Computed values

With DFT-LDA, we obtain for ScVFe₂C (#123) a lowest zone-center optical phonon frequency (negative if imaginary) of 82.73 cm⁻¹.
With r2SCAN+rVV10, we obtain for SrNiS₂O (#63) a DOS near EF (about ±0.2 eV) of 0.440 states/eV per atom.
With PET-OMat-S (machine-learned potential), we obtain for Ti₄TaCrSi₄ (#156) a V/N of 17.2 Å^3/atom.
With r²SCAN, we obtain for Fe₃NiS₆ (#148) a DOS near EF (about ±0.2 eV) of 0.474 states/eV per atom, an electron spin polarization in an energy window around EF of -19.39 % and a maximum local spin moment of 1.545 Bohr magnetons.
Calculations on hcp Ru (P63/mmc) with PBEsol+DMFT yield a largest screened d-shell local moment in the paramagnetic phase of 0.064 Bohr magnetons, a largest instantaneous d-shell magnetic moment of 1.585 Bohr magnetons and a quasi-particle mass in units of the bare band mass of 1.186.
With PET-OMat-S (machine-learned potential), we obtain for MoAu₂ (#63) a formation energy from the elements of 0.22 eV/atom.
Calculations on Nb₇W₆O₃₀ (#143) with GGA-PBEsol (remark: without LO-TO splitting) yield an ω_max(Γ) of 961 cm⁻¹.
Calculations on β-cristobalite SiO2 (I-42d) (+1.2% biaxial strain in the (100) plane) with GLLB-SC yield an effective mass of electrons of 0.61 m0. Experimentally, SiO2 (amorphous) has an electron mass of 0.5 m_e (film, tunnelling effective mass, thermally grown thin oxide, Fowler-Nordheim tunnelling).
With vdW-DF-cx, we obtain for Nb6MoPd (Fmmm) a calculated bandgap energy of 0.00 eV.
Calculations on ordered InP₀.₅As₀.₅ (#164) with PET-OMat-S (machine-learned potential) yield an elastic modulus C44 of 6.80 GPa, a Poisson's ratio νH in the Hill approximation of 0.406, a longitudinal acoustic velocity (polycrystalline average) of 3.577 km/s, a shear sound speed (polycrystalline) of 1.423 km/s and a Debye temperature ΘD from the average sound velocity of 169.1 K.
With PET-OMAD-S (machine-learned potential), we obtain for Y₄Ir₇Pb₆ (#229) a formation energy from the elements of -0.30 eV/atom.
Calculations on Ba₂GeF₈ (#12) with PET-MAD-S 1.6 (machine-learned potential) (remark: without LO-TO splitting) yield an ω_max(Γ) of 644 cm⁻¹.
With HISS, we obtain for C₂H₇ClN₄O₄S (#2) a calculated minimum direct band gap of 5.087 eV.
Calculations on Sc3UCo6Ge2 (P3m1) with r2SCAN+SOC yield a DOS near EF (about ±0.4 eV) of 0.996 states/eV per atom.
Calculations on Co4Ni4N (I4/mmm) (+3.6% uniaxial strain along [001]) with GGA-PBEsol yield a strain averaged over the two transverse directions of -0.987 %.
With MACE-MPA-0 (machine-learned potential), we obtain for D019 Fe₃Ge a formation energy from the elements of -0.08 eV/atom.